Simulation summary

Sc(SeO3)Cl in Pnma
functional: HSE06
calculated band gap: 5.5 eV